thermal atomic layer deposition of Mo on the (110) face of molybdenum from allyldicarbonyl(cyclopentadienyl)molybdenum(II) and then NH₃, doses: 10 Pa for 2 s then 100 Pa for 10 s, with 5 s purges; a mean-field microkinetic model on optB88-vdW//rev-vdW-DF2 (worse than guessing on published processes) (remark: this model missed its lab check; the precursor already loosens a ligand as it lands; the model has no sink for the precursor's carbon, so any that stays limits growth; no growth of Mo, with solid C favoured; that may be false, as this functional puts deposition too far uphill); net growth per cycle (GPC) of Mo at 200 °C 0.00 atoms/nm²; net growth per cycle (GPC) of Mo at 300 °C 0.00 atoms/nm²